Computed values

r²SCAN+U+rVV10 run on Cr₂Cs₃Cl₉ [P6₃/mmc, No. 194] finished: mean Bader basin volume (Cs) = 35.5 Å³, mean Bader basin volume (Cr) = 9.1 Å³, mean Bader basin volume (Cl) = 29.6 Å³
r2SCAN meta-GGA run on Fe₄CrTi₅ [P4/mmm, No. 123] finished: interband ε2 (3 eV) = 31, interband ε2 (5 eV) = 10
r2SCAN meta-GGA run on Nb₄C₂SbS [P6̄m2, No. 187] finished: volume = 14.8 Å³/atom
r²SCAN+rVV10 run on Bi₂Sn₃PtCa₃ [P6̄2m, No. 189] finished: wavelength (dip in reflectance) = 660 nm, reflectance (dip in reflectance) = 46 %
r2SCAN meta-GGA run on IrMg₂Ca₈ [C2/m, No. 12] finished: shear modulus = 10.4 GPa, Young's modulus = 27.4 GPa, Poisson ratio = 0.31, density = 2.52 g/cm³, hydrostatic bulk modulus = 24.1 GPa, universal anisotropy index = 0.88
r2SCAN meta-GGA run on GaPt₂Sc [P6₃/mmc, No. 194] finished: quadrupole coupling size (Ga) = 37.6 MHz, highest NQR line (Ga) = 18.8 MHz
r²SCAN+rVV10 run on PtTe₂Br [C2/m, No. 12] finished: states at Fermi level with spin-orbit coupling = 0.05 per eV per atom
r2SCAN meta-GGA run on TiK₄O₄ [P1̄, No. 2] finished: energy above hull = 0.0 meV/atom, cohesive energy = 4.43 eV/atom, density = 2.62 g/cm³